Relaxed structures from a DFT study of these cases, among others:
- the reaction 1/2 F2(g) → F(surface) on initially bare W(110), after adsorbing 1.2 F per nm²
- the reaction F(g) → F(surface) on initially bare W(110), after adsorbing 1.2 F per nm²
- the reaction HF(g) → F(surface) + 1/2 H2(g) on initially bare W(110), after adsorbing 1.2 F per nm²
- the removal of one surface atom as W(g) on initially bare W(110), after adsorbing 1.2 F per nm²
- the removal of one surface atom as W(g) on bare W(110)
- the reaction 1/2 F2(g) → F(surface) on initially bare W(110), after adsorbing 3.5 F per nm²
- the reaction F(g) → F(surface) on initially bare W(110), after adsorbing 3.5 F per nm²
- the reaction HF(g) → F(surface) + 1/2 H2(g) on initially bare W(110), after adsorbing 3.5 F per nm²

They can include metastable forms and reference structures, such as a clean host or a free molecule. Learned potentials proposed many of the starting structures, and made any amorphous part.

The surface at one coverage (FW60), relaxed in r2SCAN+rVV10 with the first 24 atoms held:
61
Lattice="10.4849 0 0 -3.8127 8.0879 0 0 0 28" pbc="T T F"
W 1.43 0.674 2
W 6.672 0.674 2
W -0.953 2.022 2
W 4.289 2.022 2
W 1.906 3.37 2
W 7.149 3.37 2
W -0.477 4.718 2
W 4.766 4.718 2
W -2.86 6.066 2
W 2.383 6.066 2
W 0 7.414 2
W 5.242 7.414 2
W 0 0 4.235
W 5.242 0 4.235
W 2.86 1.348 4.235
W 8.102 1.348 4.235
W 0.477 2.696 4.235
W 5.719 2.696 4.235
W -1.906 4.044 4.235
W 3.336 4.044 4.235
W 0.953 5.392 4.235
W 6.196 5.392 4.235
W -1.43 6.74 4.235
W 3.813 6.74 4.235
W 1.431 0.671 6.473
W 6.675 0.675 6.474
W -0.952 2.02 6.47
W 4.288 2.024 6.47
W 1.905 3.373 6.472
W 7.146 3.368 6.474
W -0.478 4.717 6.469
W 4.766 4.721 6.478
W -2.86 6.065 6.474
W 2.383 6.067 6.474
W 0.001 7.415 6.468
W 5.242 7.412 6.478
W -0.003 0.005 8.714
W 5.24 0.007 8.704
W 2.86 1.35 8.709
W 8.108 1.339 8.712
W 0.476 2.694 8.709
W 5.713 2.705 8.712
W -1.904 4.036 8.704
W 3.339 4.039 8.714
W 0.953 5.393 8.713
W 6.189 5.396 8.728
W -1.43 6.739 8.712
W 3.82 6.735 8.728
W -2.806 6.064 10.839
W 2.329 6.068 10.839
W 1.436 0.672 10.865
W 6.663 0.667 10.862
W 4.29 2.049 10.872
W 9.531 1.995 10.872
W 1.9 3.372 10.865
W 7.157 3.378 10.863
W -0.477 4.704 10.871
W 4.792 4.703 10.943
W 0 7.428 10.87
W 5.217 7.429 10.942
F 5 6.066 12.558

The surface at one coverage (F3W60), relaxed in r2SCAN+rVV10 with the first 24 atoms held:
63
Lattice="10.4849 0 0 -3.8127 8.0879 0 0 0 28" pbc="T T F"
W 1.43 0.674 2
W 6.672 0.674 2
W -0.953 2.022 2
W 4.289 2.022 2
W 1.906 3.37 2
W 7.149 3.37 2
W -0.477 4.718 2
W 4.766 4.718 2
W -2.86 6.066 2
W 2.383 6.066 2
W 0 7.414 2
W 5.242 7.414 2
W 0 0 4.235
W 5.242 0 4.235
W 2.86 1.348 4.235
W 8.102 1.348 4.235
W 0.477 2.696 4.235
W 5.719 2.696 4.235
W -1.906 4.044 4.235
W 3.336 4.044 4.235
W 0.953 5.392 4.235
W 6.196 5.392 4.235
W -1.43 6.74 4.235
W 3.813 6.74 4.235
W 1.434 0.681 6.473
W 6.668 0.666 6.473
W -0.954 2.025 6.462
W 4.286 2.021 6.483
W 1.905 3.373 6.486
W 7.145 3.369 6.465
W -0.471 4.723 6.474
W 4.76 4.713 6.474
W -2.856 6.067 6.465
W 2.384 6.063 6.486
W 0.003 7.415 6.483
W 5.243 7.411 6.462
W 0.001 0.009 8.688
W 5.239 0.002 8.726
W 2.863 1.346 8.726
W 8.101 1.339 8.688
W 0.469 2.7 8.712
W 5.709 2.694 8.718
W 8.575 4.033 8.688
W 6.199 5.402 8.688
W -1.419 6.742 8.718
W 3.82 6.736 8.712
W 3.338 4.04 8.754
W 0.951 5.396 8.754
W 7.2 3.363 10.814
W 7.574 6.073 10.814
W 1.412 0.676 10.859
W 6.69 0.672 10.859
W -0.955 2.025 10.851
W 4.327 1.982 10.933
W 1.843 3.334 10.903
W -0.544 4.709 10.915
W 4.832 4.726 10.915
W 2.446 6.102 10.903
W 5.244 7.411 10.851
W -0.038 7.454 10.934
F 4.411 3.439 12.507
F 2.144 4.718 12.47
F -0.122 5.998 12.506

The surface at one coverage (F4W60), relaxed in r2SCAN+rVV10 with the first 24 atoms held:
64
Lattice="10.4849 0 0 -3.8127 8.0879 0 0 0 28" pbc="T T F"
W 1.43 0.674 2
W 6.672 0.674 2
W -0.953 2.022 2
W 4.289 2.022 2
W 1.906 3.37 2
W 7.149 3.37 2
W -0.477 4.718 2
W 4.766 4.718 2
W -2.86 6.066 2
W 2.383 6.066 2
W 0 7.414 2
W 5.242 7.414 2
W 0 0 4.235
W 5.242 0 4.235
W 2.86 1.348 4.235
W 8.102 1.348 4.235
W 0.477 2.696 4.235
W 5.719 2.696 4.235
W -1.906 4.044 4.235
W 3.336 4.044 4.235
W 0.953 5.392 4.235
W 6.196 5.392 4.235
W -1.43 6.74 4.235
W 3.813 6.74 4.235
W 1.429 0.678 6.482
W 6.67 0.675 6.468
W 4.288 2.025 6.479
W 9.532 2.019 6.472
W 1.908 3.367 6.479
W 7.148 3.373 6.472
W -0.474 4.717 6.468
W 4.766 4.714 6.482
W 2.388 6.065 6.466
W 7.621 6.068 6.475
W -0.005 7.415 6.466
W 5.247 7.412 6.476
W 2.859 1.345 8.745
W 8.107 1.334 8.694
W 0.481 2.686 8.734
W 5.714 2.707 8.734
W 3.336 4.048 8.745
W -1.911 4.058 8.694
W 0.954 5.397 8.689
W 6.189 5.4 8.736
W 3.818 6.726 8.702
W -1.435 6.754 8.701
W -3.806 8.079 8.736
W 1.428 8.083 8.689
W 6.637 0.689 10.835
W -0.442 4.704 10.836
W 4.386 1.98 10.898
W 9.453 2.088 10.852
W 7.229 3.305 10.852
W 1.81 3.412 10.898
W 2.387 6.041 10.853
W -2.828 6.084 10.89
W -0.005 7.439 10.853
W 5.211 7.396 10.891
W 1.503 0.606 10.97
W 4.694 4.785 10.971
F 9.996 0.722 12.345
F 6.681 4.671 12.345
F 1.85 2.05 12.489
F 4.343 3.342 12.489

The surface at one coverage (F6W60), relaxed in r2SCAN+rVV10 with the first 24 atoms held:
66
Lattice="10.4849 0 0 -3.8127 8.0879 0 0 0 28" pbc="T T F"
W 1.43 0.674 2
W 6.672 0.674 2
W -0.953 2.022 2
W 4.289 2.022 2
W 1.906 3.37 2
W 7.149 3.37 2
W -0.477 4.718 2
W 4.766 4.718 2
W -2.86 6.066 2
W 2.383 6.066 2
W 0 7.414 2
W 5.242 7.414 2
W 0 0 4.235
W 5.242 0 4.235
W 2.86 1.348 4.235
W 8.102 1.348 4.235
W 0.477 2.696 4.235
W 5.719 2.696 4.235
W -1.906 4.044 4.235
W 3.336 4.044 4.235
W 0.953 5.392 4.235
W 6.196 5.392 4.235
W -1.43 6.74 4.235
W 3.813 6.74 4.235
W 1.431 0.675 6.464
W 6.672 0.673 6.477
W 4.295 2.022 6.47
W 9.528 2.025 6.476
W 1.906 3.37 6.474
W 7.151 3.369 6.482
W -0.475 4.715 6.478
W 4.765 4.717 6.474
W 2.383 6.064 6.477
W 7.625 6.061 6.471
W 0.002 7.41 6.472
W 5.239 7.415 6.471
W 10.472 0.021 8.687
W 8.097 1.349 8.729
W 2.864 1.359 8.692
W 0.469 2.713 8.712
W 5.727 2.694 8.725
W -1.892 4.022 8.745
W 3.34 4.033 8.714
W 0.962 5.373 8.738
W 6.198 5.38 8.711
W -1.419 6.716 8.704
W 3.809 6.741 8.719
W 1.432 8.078 8.717
W 1.45 0.626 10.786
W -2.889 6.16 10.823
W 6.563 0.73 10.894
W 4.258 1.88 10.9
W 9.497 2.023 10.916
W 1.924 3.42 10.912
W 4.775 4.846 10.883
W 2.508 6.001 10.911
W 5.358 7.357 10.895
W -0.106 7.47 10.871
W 7.118 3.252 10.953
W -0.372 4.616 10.951
F -2.237 4.843 12.287
F 0.062 6.135 12.438
F 9.137 0.602 12.499
F 3.206 2.737 12.492
F 5.786 3.929 12.461
F 2.628 7.407 12.466

The surface at one coverage (F9W60), relaxed in r2SCAN+rVV10 with the first 24 atoms held:
69
Lattice="10.4849 0 0 -3.8127 8.0879 0 0 0 28" pbc="T T F"
W 1.43 0.674 2
W 6.672 0.674 2
W -0.953 2.022 2
W 4.289 2.022 2
W 1.906 3.37 2
W 7.149 3.37 2
W -0.477 4.718 2
W 4.766 4.718 2
W -2.86 6.066 2
W 2.383 6.066 2
W 0 7.414 2
W 5.242 7.414 2
W 0 0 4.235
W 5.242 0 4.235
W 2.86 1.348 4.235
W 8.102 1.348 4.235
W 0.477 2.696 4.235
W 5.719 2.696 4.235
W -1.906 4.044 4.235
W 3.336 4.044 4.235
W 0.953 5.392 4.235
W 6.196 5.392 4.235
W -1.43 6.74 4.235
W 3.813 6.74 4.235
W 1.428 0.674 6.482
W 6.674 0.674 6.482
W -0.954 2.025 6.468
W 4.29 2.019 6.469
W 1.908 3.37 6.482
W 7.147 3.37 6.482
W -0.476 4.715 6.469
W 4.765 4.721 6.468
W -2.857 6.066 6.482
W 2.381 6.066 6.482
W -0.001 7.417 6.468
W 5.243 7.411 6.469
W -0.01 0.026 8.703
W 5.218 0.01 8.728
W 2.884 1.337 8.728
W 8.112 1.322 8.703
W 0.452 2.706 8.728
W 5.709 2.722 8.703
W -1.882 4.033 8.728
W 3.346 4.018 8.703
W 0.944 5.418 8.703
W 6.171 5.402 8.728
W -1.42 6.714 8.703
W 3.837 6.729 8.728
W 1.477 0.608 10.794
W 6.627 0.742 10.792
W 7.196 3.304 10.794
W 1.861 3.437 10.792
W 2.43 5.999 10.794
W 7.58 6.133 10.792
W 4.405 1.989 11.033
W 9.419 2.053 11.032
W -0.361 4.685 11.033
W 4.654 4.749 11.032
W -0.112 7.445 11.032
W 5.358 7.381 11.033
F 1.681 2.023 12.362
F 7.4 4.718 12.362
F 2.634 7.414 12.362
F 4.054 0.67 12.62
F 9.293 0.673 12.599
F -0.712 3.366 12.62
F 4.527 3.369 12.599
F -0.239 6.065 12.599
F 5.007 6.062 12.62

The surface at one coverage (F12W60), relaxed in r2SCAN+rVV10 with the first 24 atoms held:
72
Lattice="10.4849 0 0 -3.8127 8.0879 0 0 0 28" pbc="T T F"
W 1.43 0.674 2
W 6.672 0.674 2
W -0.953 2.022 2
W 4.289 2.022 2
W 1.906 3.37 2
W 7.149 3.37 2
W -0.477 4.718 2
W 4.766 4.718 2
W -2.86 6.066 2
W 2.383 6.066 2
W 0 7.414 2
W 5.242 7.414 2
W 0 0 4.235
W 5.242 0 4.235
W 2.86 1.348 4.235
W 8.102 1.348 4.235
W 0.477 2.696 4.235
W 5.719 2.696 4.235
W -1.906 4.044 4.235
W 3.336 4.044 4.235
W 0.953 5.392 4.235
W 6.196 5.392 4.235
W -1.43 6.74 4.235
W 3.813 6.74 4.235
W 1.441 0.664 6.482
W 6.683 0.664 6.482
W -0.953 2.03 6.472
W 4.289 2.03 6.472
W 1.918 3.36 6.482
W 7.16 3.36 6.482
W -0.477 4.726 6.472
W 4.766 4.726 6.472
W -2.848 6.056 6.482
W 2.394 6.056 6.482
W 0 7.422 6.472
W 5.242 7.422 6.472
W 0.458 2.692 8.679
W 5.701 2.692 8.679
W 0.935 5.388 8.679
W 6.177 5.388 8.679
W 1.411 8.084 8.679
W 6.654 8.084 8.679
W 2.877 1.32 8.759
W 8.12 1.32 8.758
W -1.889 4.016 8.758
W 3.354 4.016 8.759
W -1.412 6.712 8.759
W 3.83 6.712 8.758
W 1.403 0.705 10.813
W 6.646 0.704 10.812
W 1.88 3.4 10.813
W 7.123 3.4 10.812
W 2.357 6.096 10.812
W 7.599 6.096 10.813
W -0.82 1.907 11.042
W 4.424 1.907 11.042
W -0.343 4.604 11.041
W 4.9 4.603 11.042
W 0.134 7.3 11.041
W 5.376 7.299 11.042
F 2.313 1.999 12.288
F 7.558 1.999 12.287
F 2.791 4.695 12.288
F 8.034 4.695 12.288
F -1.976 7.391 12.288
F 3.268 7.391 12.288
F 4.247 0.488 12.625
F 9.49 0.487 12.625
F -0.518 3.183 12.624
F 4.724 3.183 12.625
F -0.042 5.879 12.624
F 5.2 5.879 12.625

The surface at one coverage (F18W60), relaxed in r2SCAN+rVV10 with the first 24 atoms held:
78
Lattice="10.4849 0 0 -3.8127 8.0879 0 0 0 28" pbc="T T F"
W 1.43 0.674 2
W 6.672 0.674 2
W -0.953 2.022 2
W 4.289 2.022 2
W 1.906 3.37 2
W 7.149 3.37 2
W -0.477 4.718 2
W 4.766 4.718 2
W -2.86 6.066 2
W 2.383 6.066 2
W 0 7.414 2
W 5.242 7.414 2
W 0 0 4.235
W 5.242 0 4.235
W 2.86 1.348 4.235
W 8.102 1.348 4.235
W 0.477 2.696 4.235
W 5.719 2.696 4.235
W -1.906 4.044 4.235
W 3.336 4.044 4.235
W 0.953 5.392 4.235
W 6.196 5.392 4.235
W -1.43 6.74 4.235
W 3.813 6.74 4.235
W 1.43 0.666 6.472
W 6.678 0.672 6.485
W 4.293 2.027 6.473
W 9.527 2.018 6.475
W 1.902 3.366 6.481
W 7.146 3.371 6.455
W -0.478 4.73 6.452
W 4.761 4.712 6.464
W -2.858 6.077 6.479
W 2.384 6.062 6.478
W 0.005 7.418 6.482
W 5.242 7.415 6.47
W 10.467 0.02 8.742
W 2.875 1.343 8.71
W 8.071 1.356 8.729
W 0.464 2.71 8.696
W 5.719 2.704 8.71
W 8.567 4.044 8.653
W 3.34 4.072 8.727
W 0.939 5.405 8.716
W 6.206 5.397 8.683
W 3.799 6.726 8.71
W 1.419 8.07 8.714
W -1.431 6.735 8.759
W 1.478 0.716 10.729
W 6.693 0.667 10.831
W -0.526 4.677 10.768
W 4.741 4.768 10.83
W 4.263 2.083 10.932
W 1.87 3.318 10.898
W 7.237 3.527 10.867
W 5.244 7.419 10.864
W 2.172 5.968 11.034
W 7.471 6.047 11.021
W 0.103 7.538 11.036
F 9.054 3.022 11.734
F 8.18 0.528 12.244
F -1.694 7.334 12.248
F 1.038 2.013 12.286
F 6.384 2.126 12.259
F 3.965 6.073 12.292
F 4.395 3.513 12.447
F 6.403 7.059 12.521
F 3.933 0.928 12.572
F 2.058 4.496 12.554
F 7.403 4.723 12.619
F 1.245 6.854 12.649
F -0.496 4.936 13
F 8.632 3.281 14.563
F 0.716 3.391 14.756
W -0.643 4.619 14.904
F -1.979 5.883 14.92
F 0.604 5.942 15.164
F -0.797 4.349 16.702

The surface at one coverage (F24W60, net moment 0.2 μB), relaxed in r2SCAN+rVV10 with the first 24 atoms held:
84
Lattice="10.4849 0 0 -3.8127 8.0879 0 0 0 28" pbc="T T F"
W 1.43 0.674 2
W 6.672 0.674 2
W -0.953 2.022 2
W 4.289 2.022 2
W 1.906 3.37 2
W 7.149 3.37 2
W -0.477 4.718 2
W 4.766 4.718 2
W -2.86 6.066 2
W 2.383 6.066 2
W 0 7.414 2
W 5.242 7.414 2
W 0 0 4.235
W 5.242 0 4.235
W 2.86 1.348 4.235
W 8.102 1.348 4.235
W 0.477 2.696 4.235
W 5.719 2.696 4.235
W -1.906 4.044 4.235
W 3.336 4.044 4.235
W 0.953 5.392 4.235
W 6.196 5.392 4.235
W -1.43 6.74 4.235
W 3.813 6.74 4.235
W 1.426 0.669 6.473
W 6.668 0.669 6.473
W 4.286 2.023 6.451
W 9.528 2.023 6.451
W 1.907 3.369 6.482
W 7.149 3.369 6.482
W -0.478 4.718 6.46
W 4.764 4.718 6.46
W -2.852 6.064 6.474
W 2.39 6.064 6.474
W -0.001 7.414 6.483
W 5.242 7.414 6.483
W -0.002 0.005 8.704
W 5.241 0.005 8.704
W 2.873 1.345 8.691
W 8.116 1.345 8.691
W 0.481 2.701 8.695
W 5.724 2.701 8.695
W 3.341 4.029 8.723
W 8.584 4.029 8.723
W 0.94 5.391 8.707
W 6.183 5.391 8.707
W -1.436 6.723 8.739
W 3.806 6.723 8.739
W 4.34 1.904 10.813
W 9.582 1.904 10.813
W 2.363 6.062 10.806
W 7.606 6.062 10.806
W 1.516 0.687 10.87
W 6.759 0.687 10.87
W -0.487 4.723 10.906
W 4.756 4.723 10.906
W 1.783 3.305 10.997
W 7.025 3.305 10.997
F 3.449 0.383 11.766
F 8.692 0.383 11.766
F 0.49 6.24 11.874
F 5.732 6.24 11.874
F -2.15 4.693 12.324
F 3.092 4.693 12.324
F -2.555 7.379 12.337
F 2.687 7.379 12.337
F 1.812 1.941 12.544
F 7.055 1.941 12.544
F 0.651 4.042 12.532
F 5.894 4.042 12.532
F -0.888 2.211 13.078
F 4.354 2.211 13.078
F 3.247 0.389 14.586
F 8.49 0.389 14.586
F 0.516 0.943 14.898
F 5.758 0.943 14.898
W 4.194 1.911 14.964
W 9.436 1.911 14.965
F 2.654 2.919 14.954
F 7.896 2.919 14.954
F -0.083 3.449 15.231
F 5.16 3.449 15.231
F 4.04 1.621 16.763
F 9.282 1.621 16.763

The surface at one coverage (F24W60, net moment 0.2 μB), relaxed in r2SCAN+rVV10 with the first 24 atoms held:
84
Lattice="10.4849 0 0 -3.8127 8.0879 0 0 0 28" pbc="T T F"
W 1.43 0.674 2
W 6.672 0.674 2
W -0.953 2.022 2
W 4.289 2.022 2
W 1.906 3.37 2
W 7.149 3.37 2
W -0.477 4.718 2
W 4.766 4.718 2
W -2.86 6.066 2
W 2.383 6.066 2
W 0 7.414 2
W 5.242 7.414 2
W 0 0 4.235
W 5.242 0 4.235
W 2.86 1.348 4.235
W 8.102 1.348 4.235
W 0.477 2.696 4.235
W 5.719 2.696 4.235
W -1.906 4.044 4.235
W 3.336 4.044 4.235
W 0.953 5.392 4.235
W 6.196 5.392 4.235
W -1.43 6.74 4.235
W 3.813 6.74 4.235
W 1.422 0.676 6.475
W 6.665 0.676 6.475
W -0.951 2.022 6.46
W 4.291 2.022 6.46
W 1.906 3.371 6.482
W 7.149 3.371 6.482
W -0.473 4.716 6.452
W 4.77 4.716 6.452
W -2.855 6.071 6.472
W 2.387 6.071 6.472
W 0.001 7.414 6.483
W 5.244 7.414 6.483
W 0.007 0.017 8.739
W 5.249 0.017 8.739
W 2.873 1.348 8.707
W 8.115 1.348 8.707
W 0.471 2.711 8.723
W 5.713 2.711 8.723
W 3.331 4.038 8.695
W 8.574 4.038 8.695
W 0.94 5.394 8.691
W 6.182 5.394 8.691
W -1.428 6.734 8.704
W 3.815 6.734 8.704
W 1.451 0.677 10.805
W 6.694 0.677 10.805
W -0.528 4.835 10.813
W 4.714 4.835 10.813
W -0.943 2.016 10.906
W 4.3 2.016 10.906
W 2.297 6.052 10.869
W 7.54 6.052 10.869
W 2.03 3.434 10.998
W 7.272 3.434 10.998
F 0.364 6.356 11.764
F 5.606 6.356 11.764
F 3.323 0.498 11.873
F 8.565 0.498 11.873
F 0.72 2.044 12.323
F 5.963 2.044 12.323
F -2.686 7.448 12.336
F 2.556 7.448 12.336
F 3.161 2.695 12.532
F 8.403 2.695 12.532
F 2 4.798 12.543
F 7.243 4.798 12.543
F -0.544 4.527 13.073
F 4.698 4.527 13.073
F 0.565 6.34 14.586
F 5.808 6.34 14.587
F 1.162 3.806 14.943
F 6.404 3.806 14.943
F -1.944 5.785 14.908
F 3.298 5.785 14.908
W -0.378 4.816 14.964
W 4.864 4.816 14.964
F -1.341 3.276 15.22
F 3.902 3.275 15.22
F -0.217 5.096 16.764
F 5.025 5.096 16.764
